First-principles data

Task: estimate the HSE06 on r2SCAN geometries result for Ir dissolved interstitially in low-k organosilicate glass (SiCOH) with two CH3 groups for every three Si (charge +1, Fermi level at mid-gap, mean over cells' lowest sites) (remark: not checked against measurements; the glass is a bond-switching model).
Answer: solution energy (against a free Ir atom) -2.31 eV

Task: estimate the HSE06 on r2SCAN geometries result for an O atom (bonded to 2 In and 2 Ga at 1.94 to 2.21 Å) in indium gallium oxide (amorphous, 1 In per 2 Ga) (defect-free, quenched sample 1) (remark: such values missed their lab check; a learned potential made the glass).
Answer: quadrupole coupling C_Q of ¹⁷O 1.90 MHz

Task: estimate the r2SCAN+rVV10//rev-vdW-DF2 result for Ga(C2H7N)H3(s) (C2H7N = CNC in SMILES notation) (molecular crystal, space group C2/c, 4 formula units per primitive cell) (remark: the same calculation in rev-vdW-DF2 missed its lab check on differences between like compounds; melting and decomposition are ignored).
Answer: log10 of the vapor pressure in Pa (-25 °C) -0.9, log10 of the vapor pressure in Pa (25 °C) 1.7, log10 of the vapor pressure in Pa (75 °C) 3.5 and sublimation temperature at a vapor pressure of 1 Torr 309 K

Task: estimate the DFT-r2SCAN result for the (10-10) surface of gallium mononitride (space group P63mc, No. 186) (wurtzite structure, 19.3 Å slab, relaxed in the 1×1 cell, cut between atomic planes 1.84 Å apart, with Ga and N outermost on both sides, for the N atom 0.88 Å below the outermost atom).
Answer: outward displacement from the bulk site 0.01 Å, lateral displacement from the bulk site 0.01 Å, Bader charge -1.59 e and shortest N-Ga distance 1.901 Å

Q: What does optB88-vdW//r2SCAN+rVV10 give for the reaction Hf(NMe2)4 → C8H23HfN4* + H* (by C-H scission; Hf(NMe2)4 = tetrakis(dimethylamido)hafnium) at a full inhibitor layer of aniline (bound by aniline → C6H6N* + ½ H2; 2.0 per nm²), less one molecule per cell, on W (110), bare (1.48 nm² cell) (remark: not checked against measurements; an unconfirmed saddle)?
A: The transition-state energy (relative to the separated reactants) is -1.71 eV, the activation barrier (from the adsorbed state) is 0.47 eV and the shift of the transition-state energy by the inhibitor (inhibited less uninhibited surface, each at its best site) is 1.22 eV.

Q: What does r2SCAN+rVV10 give for a vacuum-separated Hf0.5Zr0.5O2 (112) slab containing 8 cation planes and constructed from the tetragonal structure (space group P42/nmc) (indexed on a 3.6 × 3.6 × 5.2 Å cell, Hf and Zr in alternate planes, with 1 HF taken up on each face per 37 Å² cell) (remark: not checked against measurements; it may have no barrier to the lower form; sensitive to the arrangement of H; only metastable; the k-mesh can miss a band edge)?
A: The ionisation energy (face with the higher vacuum level) is 8.32 eV, the ionisation energy (face with the lower vacuum level) is 8.22 eV, the electron affinity (face with the higher vacuum level) is 3.85 eV, the electron affinity (face with the lower vacuum level) is 3.75 eV and the computed band gap (counting any surface states) is 4.47 eV.

Task: estimate the r2SCAN on HSE06 geometries result for C on N's site next to interstitial H in wurtzite AlN (space group P63mc) (charge -1, spin 1/2, about Cs symmetry, nucleus: Al with 1 H at 1.80 Å, 3 N at 1.92 Å and 1 C at 1.96 Å, 1.8 Å from the atom with the most spin) (remark: this charge is never the stable one; the isotropic part lacks core polarization).
Answer: isotropic ²⁷Al hyperfine coupling a 13.2 MHz and axial ²⁷Al hyperfine coupling b (A∥ = a + 2b) 2.88 MHz

Q: What does r2SCAN-D4//ωB97X-D3(BJ) give for the gas-phase dissociative ionization e⁻ + (SiMe2OMe)2O → CH3Si(O)(CH3)OCH3 + SiMe2(OMe)⁺ + 2 e⁻ (parent molecule: 1,3-dimethoxytetramethyldisiloxane) (remark: not checked against measurements)?
A: The thermochemical threshold energy at 0 K is 11.80 eV.

Q: What does PBEsol ΔSCF on r2SCAN+rVV10 geometries give for Ge(111), with one Cl on each top Ge atom (remark: a 3p hole stands in for the 3d one)?
A: The core-level Ge 3d5/2 binding energy (interior line, about 6 Å deep, from the vacuum level, calibrated to one measured line) is 35.40 eV.

Q: What does ωB97M-V/SMD//B3LYP-D4 give for the first transition state in the aqueous oxidation of the Si-Si bond of SiH2F-SiH3 (a cluster model of silicon) by peracetic acid (3 further explicit waters, etchant at 1 mol/L, multistep oxidation; at this point: Si-O forms and 2 H transfers)?
A: The Si-Si Wiberg bond order (bond to the leaving group) is 0.95, the intrinsic atomic orbital charge on the central Si is 0.92 e, the intrinsic atomic orbital charge on the leaving Si is 0.31 e and the Si-O Wiberg bond order (forming bond) is 0.38.

Task: estimate the r2SCAN+rVV10 + SOC result for an adatom of H on free-standing monolayer WS2 (2H) under 2% biaxial compression (remark: such values missed their lab check).
Answer: transition level above valence band (0/-1) 1.59 eV, transition level below conduction band (0/-1) 0.17 eV and transition level relative to the vacuum level (0/-1) -4.06 eV

Task: estimate the DFT-PBEsol result for a Li_i center in alpha-aluminum(III) oxide (space group R-3c, No. 167) (in the lowest form on its migration path) (remark: a rival form or path lies close; not checked against measurements).
Answer: lowest principal value of the elastic dipole (positive if it expands the crystal) (charge +1, Fermi level at the valence band top) -0.6 eV, middle principal value of the elastic dipole (positive if it expands the crystal) (charge +1, Fermi level at the valence band top) -0.6 eV and highest principal value of the elastic dipole (positive if it expands the crystal) (charge +1, Fermi level at the valence band top) 18.4 eV

Task: estimate the transition-state theory on rev-vdW-DF2//r2SCAN+rVV10 (no better than guessing on published processes) result for the initial uptake of tricarbonyl(trimethylenemethane)ruthenium after the inhibitor butylphosphonic acid (100 Pa; a layer with a one-molecule gap in each cell wherever it stays) on bare C54-TiSi2(001) versus amorphous SiO2 with 4.1 OH per nm² (precursor at 10 Pa) (remark: this method missed its lab check on sticking probabilities; first steps on ideal surfaces, not a film's selectivity; one patch of a glass that a learned potential made; the reference surface relaxed to a lower form; the slab has a lower form; this approach missed its lab check on selectivity; uptake on SiO2 may be too high; uptake on TiSi2(001) is rough).
Answer: log10 of the uptake rate on TiSi2(001) over that on SiO2 (150 °C) -2.7 and log10 of the uptake rate on TiSi2(001) over that on SiO2 (250 °C) -2.3

Q: What does rev-vdW-DF2 give for the surface dissociation step Ti(NH)F3* + * → TiNF3* + H* on N/Ti-terminated TiN(100) (remark: this method missed its lab check)?
A: The activation barrier from the adsorbed reactant is 1.44 eV.

Task: estimate the ωB97X-D3(BJ) result for gaseous Mo(MeCp)2 (name: bis(methylcyclopentadienyl)molybdenum).
Answer: Hirshfeld charge on the Mo atom 0.36 e, Hirshfeld charge on each methylcyclopentadienyl ligand -0.18 e, Hirshfeld spin population on the Mo atom 1.65 and Hirshfeld spin population on each methylcyclopentadienyl ligand 0.18

Task: estimate the one-shot HSE06 on r2SCAN+rVV10 orbitals and geometries result for a free-standing (100) film of 2 cation layers cut from rutile (P42/mnm) TiO2 (bare) (remark: not checked against measurements; the film left that phase as it relaxed, and what it became depends on the search; these methods wrongly put other TiO2 phases below rutile).
Answer: energy relative to the bulk rutile (P42/mnm) phase 575.5 meV per cation

Task: estimate the HISS result for an O vacancy with added H near the interface of amorphous Al2O3 on amorphous InGa3Zn2O8 (0.8 Å into the amorphous InGa3Zn2O8 from interface 2) (remark: one site in one model; shallow levels aren't counted; the passivant doesn't stay bonded at the defect; includes a wider rearrangement of the stack).
Answer: stable charge across the gap of amorphous InGa3Zn2O8 3 e

Task: estimate the scalar-relativistic r2SCAN result for an isolated neutral Sc–Fe atom pair (lowest electronic state found, positive if the Fe end is positive).
Answer: dipole moment (1.1 Å apart) -3.34 D, dipole moment (1.2 Å apart) -3.60 D, dipole moment (1.3 Å apart) -3.55 D, dipole moment (1.4 Å apart) -3.34 D, dipole moment (1.5 Å apart) -3.15 D and dipole moment (1.6 Å apart) -1.90 D

Task: estimate the HSE06 on r2SCAN geometries result for an O atom (bonded to 2 In and 2 Zn; to 3 In and 1 Zn without the defect; 2.99 Å from the defect) at an O vacancy holding two H (charge +2; as one H on metal and a hydroxyl; the missing O was bonded to 1 In and 3 Zn; nearest metals Zn at 1.8 Å, In at 2.0 Å, Zn at 2.4 Å, Zn at 2.4 Å and In at 3.6 Å) in amorphous mixed oxide of indium, gallium and zinc in the atomic proportions 5:1:6 (remark: such values missed their lab check; a learned potential made the glass; includes a lasting rearrangement of the glass).
Answer: quadrupole coupling C_Q of ¹⁷O -1.83 MHz

Q: What does harmonic transition-state theory on optB88-vdW//rev-vdW-DF2 give for the reaction CHNH2* → NH2* + CH* on Mo(111) (remark: the same calculation in rev-vdW-DF2 missed its lab check on barriers)?
A: The log10 of the forward rate constant in s⁻¹ (200 °C) is 8.7, the log10 of the forward rate constant in s⁻¹ (300 °C) is 9.5, the log10 of the forward rate constant in s⁻¹ (400 °C) is 10.1 and the log10 of the backward rate constant in s⁻¹ (300 °C, per site at unit coverages) is -2.4.

Task: estimate the DFT-HSE06 result for a V_Hf center in monoclinic hafnium(IV) oxide (charge +1, spin 1/2, about C1 symmetry, nucleus: Hf with 7 O at 2.02 to 2.24 Å, 4.22 Å from the atom with the most spin) (remark: a lower, rearranged state exists; the state is in doubt; the isotropic part lacks core polarization).
Answer: principal ¹⁷⁷Hf hyperfine value (smallest in size) 27.2 MHz, principal ¹⁷⁷Hf hyperfine value (middle in size) 27.4 MHz and principal ¹⁷⁷Hf hyperfine value (largest in size) 41.9 MHz

Task: estimate the r2SCAN+rVV10 result for the reaction BH3(g) → BH2* + H* (dissociative adsorption; BH2 goes to the C atom and H to the Si atom) at the two atoms of one dimer (bare Si and bare C) on clean Si(001)-2×1 (2.36 nm² cell).
Answer: zero-point correction to the reaction energy (from the separated reactants to the product) 0.10 eV

Task: estimate the r2SCAN+rVV10 result for a free-standing (001) film of 6 cation layers cut from tetragonal (P42/nmc) ZrO2 (indexed on a 3.6 × 3.6 × 5.2 Å cell, with 1 × (O replaced by NH) on each face per 26 Å² cell) (remark: not checked against measurements).
Answer: surface stress along the cell's 5.08 Å edge (positive if tensile) 1.17 N/m, surface stress perpendicular to the cell's 5.08 Å edge (positive if tensile) 1.17 N/m and magnitude of the shear surface stress along the cell's 5.08 Å edge 5.07 N/m

Task: estimate the HSE06 + transition-state theory with a kT/h prefactor result for a regular Ge-Ge bond near the interface of GeO2 on Ge(001) (1.1 Å into the Ge from interface 1, total charge 0, reaction: Ge-Ge + HF → Ge-F + H-Ge) (remark: one path at one site in one model; not checked against measurements).
Answer: log10 of the zero-point-corrected forward rate per second (at 125 °C) -18.9, log10 of the zero-point-corrected forward rate per second (at 400 °C) -5.7, log10 of the zero-point-corrected reverse rate per second (at 125 °C) -2.3 and log10 of the zero-point-corrected reverse rate per second (at 400 °C) 4.2